Computed values

Compound & Symmetry & Case & Functional & Remark & Result \\
\hline
ordered Cd$_{0.6}$Hg$_{0.4}$Se & R3m, No. 160 & ε$_{biax}$ = +1% in the (10$\bar{1}$0) plane, all other strains zero & PBEsol+D3(BJ) & - & strain energy per atom 2.206 meV per atom; average in-plane stress (σ$_{xx}$ + σ$_{yy}$)/2 (tensile > 0) 1.195 GPa \\
CuAu-type CuInS$_{2}$ & - & (110) in-plane biaxial strain of +1.5% & DFT (PBEsol) & - & strain energy per atom 1.986 meV per atom; average in-plane stress (σ$_{xx}$ + σ$_{yy}$)/2 (tensile > 0) 1.031 GPa \\
ordered K$_{0.5}$Na$_{0.5}$Mg$_{0.25}$Zn$_{0.75}$P & Fmm2, No. 42 & +3% axial strain along [100] at fixed cross-section & DFT (LDA) & - & strain energy per atom 5.628 meV per atom; uniaxial tensile stress (negative in compression) 2.858 GPa \\
ordered AlP$_{0.6}$Sb$_{0.4}$ & R3m, No. 160 & (10$\bar{1}$0) in-plane biaxial strain of -1.5% & DFT (PBEsol) & - & strain energy per atom 4.620 meV per atom; average in-plane stress (σ$_{xx}$ + σ$_{yy}$)/2 (tensile > 0) -2.000 GPa \\
Rb$_{2}$In$_{2}$PbSn & P4mm, No. 99 & [001], [110] shear strain component = +5.4% & HISS & - & strain energy per atom 2.131 meV per atom; shearing stress 0.385 GPa \\
SiP & P$\bar{3}$m1, No. 164 & (0001) in-plane biaxial strain of -0.5% & r2SCAN+D3(BJ) & - & strain energy per atom 0.697 meV per atom; average in-plane stress (σ$_{xx}$ + σ$_{yy}$)/2 (tensile > 0) -1.073 GPa \\
SnS2 & R-3m & +4.5% uniaxial strain along [1-100] & PET-MAD-S 1.6+D3(BJ) (machine-learned potential) & - & strain energy per atom 15.03 meV per atom; uniaxial tensile stress (negative in compression) 4.560 GPa \\
Ga$_{3}$AlBP$_{5}$ & R3m, No. 160 & -0.75% axial strain in the [11$\bar{2}$0] direction & DFT (PBEsol) & - & strain energy per atom 0.455 meV per atom; uniaxial tensile stress (negative in compression) -1.057 GPa \\
rhombohedral BaTiO3 & R3m & +0.75% uniaxial strain along [11-20] & DFT (PBEsol) & - & strain energy per atom 0.354 meV per atom; uniaxial tensile stress (negative in compression) 1.115 GPa \\
K2Te & Fm-3m & +3% uniaxial strain along [001] & PET-MAD-S 1.6 (machine-learned potential) & - & strain energy per atom 2.525 meV per atom; uniaxial tensile stress (negative in compression) 0.615 GPa \\
rhombohedral As$_{2}$Te$_{3}$ & - & (0001) in-plane biaxial strain of -0.8% & r2SCAN+rVV10 & - & strain energy per atom 1.117 meV per atom; average in-plane stress (σ$_{xx}$ + σ$_{yy}$)/2 (tensile > 0) -0.777 GPa \\
Rb$_{2}$TeO$_{3}$ & P321, No. 150 & (0001) in-plane biaxial strain of +1.5% & optB86b-vdW & - & strain energy per atom 1.548 meV per atom; average in-plane stress (σ$_{xx}$ + σ$_{yy}$)/2 (tensile > 0) 0.863 GPa \\
TaMo$_{4}$ & I4/m, No. 87 & (001) in-plane biaxial strain of +1.2% & CHGNet 0.3.0 (machine-learned potential) & - & strain energy per atom 3.637 meV per atom; average in-plane stress (σ$_{xx}$ + σ$_{yy}$)/2 (tensile > 0) 2.648 GPa \\
BaTaNbO$_{6}$ & Cm, No. 8 & +1.5% axial strain in the [001] direction & DFT (PBEsol) & - & strain energy per atom 1.250 meV per atom; uniaxial tensile stress (negative in compression) 1.680 GPa \\
MgScNO & P4/mmm & -1.2% uniaxial strain along [001] & DFT (LDA) & - & strain energy per atom 1.700 meV per atom; uniaxial tensile stress (negative in compression) -4.378 GPa \\
β-Al$_{2}$TiO$_{5}$ & Cmcm, No. 63 & -1.2% axial strain in the [010] direction & DFT (r2SCAN) & - & strain energy per atom 1.353 meV per atom; uniaxial tensile stress (negative in compression) -3.558 GPa \\
ordered Cd$_{0.5}$Hg$_{0.5}$S & P3m1, No. 156 & (0001) in-plane biaxial strain of +2.4% & PET-OMat-S (machine-learned potential) & - & strain energy per atom 8.330 meV per atom; average in-plane stress (σ$_{xx}$ + σ$_{yy}$)/2 (tensile > 0) 2.062 GPa \\
ordered Ga$_{0.5}$Al$_{0.5}$N & R3m, No. 160 & (10$\bar{1}$0) in-plane biaxial strain of +1% & DFT (PBEsol) & - & strain energy per atom 2.670 meV per atom; average in-plane stress (σ$_{xx}$ + σ$_{yy}$)/2 (tensile > 0) 3.871 GPa \\
ordered Sc$_{0.5}$In$_{0.25}$Al$_{0.25}$N & Cmmm, No. 65 & (100) in-plane biaxial strain of -1% & DFT (r2SCAN) & - & strain energy per atom 3.567 meV per atom; average in-plane stress (σ$_{xx}$ + σ$_{yy}$)/2 (tensile > 0) -4.979 GPa \\
In$_{5}$NP$_{4}$ & R3m, No. 160 & +3% axial strain in the [0001] direction & SevenNet-0 (machine-learned potential) & - & strain energy per atom 5.480 meV per atom; uniaxial tensile stress (negative in compression) 2.412 GPa \\
Ga$_{2}$AlNP$_{2}$ & I$\bar{4}$m2, No. 119 & +3% axial strain in the [001] direction & r2SCAN+rVV10 & - & strain energy per atom 5.634 meV per atom; uniaxial tensile stress (negative in compression) 3.673 GPa \\
L12 MnNi3 & Pm-3m & +1.6% biaxial strain in the (001) plane, other dimensions held & MEAM (force field) & - & strain energy per atom 6.557 meV per atom; average in-plane stress (σ$_{xx}$ + σ$_{yy}$)/2 (tensile > 0) 5.591 GPa \\
HfZr2S2Se4 & P3m1 & -1.5% biaxial strain in the (0001) plane & rev-vdW-DF2 & - & strain energy per atom 5.096 meV per atom; average in-plane stress (σ$_{xx}$ + σ$_{yy}$)/2 (tensile > 0) -2.192 GPa \\
wurtzite CdSe & P63mc & +2% biaxial strain in the (10-10) plane & DFT (LDA) & - & strain energy per atom 5.175 meV per atom; average in-plane stress (σ$_{xx}$ + σ$_{yy}$)/2 (tensile > 0) 1.508 GPa \\
Ti$_{3}$Ir$_{2}$Pt & P4/mmm, No. 123 & (001) in-plane biaxial strain of +1.2% & DFT (PBEsol) & doubtful & strain energy per atom 5.051 meV per atom \\
In2Al2N3As & Pm & -1% biaxial strain in the (001) plane & PET-MAD-S 1.6 (machine-learned potential) & - & strain energy per atom 2.096 meV per atom; average in-plane stress (σ$_{xx}$ + σ$_{yy}$)/2 (tensile > 0) -2.235 GPa \\
HgTe & F-43m & -1.5% biaxial strain in the (001) plane & Stillinger-Weber (force field) & - & strain energy per atom 2.339 meV per atom; average in-plane stress (σ$_{xx}$ + σ$_{yy}$)/2 (tensile > 0) -0.748 GPa \\
AlB$_{2}$N$_{3}$ & P3m1, No. 156 & (11$\bar{2}$0) in-plane biaxial strain of +1% & PET-OMAD-S (machine-learned potential) & - & strain energy per atom 3.110 meV per atom; average in-plane stress (σ$_{xx}$ + σ$_{yy}$)/2 (tensile > 0) 6.641 GPa \\
zinc-blende AlP & F$\bar{4}$3m, No. 216 & +1% axial strain in the [110] direction & PET-OMAD-S (machine-learned potential) & - & strain energy per atom 0.666 meV per atom; uniaxial tensile stress (negative in compression) 1.089 GPa \\
D022 TaAl$_{3}$ & - & (100) in-plane biaxial strain of -1% & EAM (force field) & - & strain energy per atom -0.818 meV per atom; average in-plane stress (σ$_{xx}$ + σ$_{yy}$)/2 (tensile > 0) 0.837 GPa \\
PtS & P42/mmc & -1.5% uniaxial strain along [100], other dimensions held & CHGNet 0.3.0 (machine-learned potential) & - & strain energy per atom 1.070 meV per atom; uniaxial tensile stress (negative in compression) -1.150 GPa \\
ordered In$_{0.25}$Al$_{0.75}$As$_{0.5}$Sb$_{0.5}$ & R3m, No. 160 & (0001) in-plane biaxial strain of +1.5% & DFT (PBEsol) & - & strain energy per atom 4.518 meV per atom; average in-plane stress (σ$_{xx}$ + σ$_{yy}$)/2 (tensile > 0) 1.732 GPa \\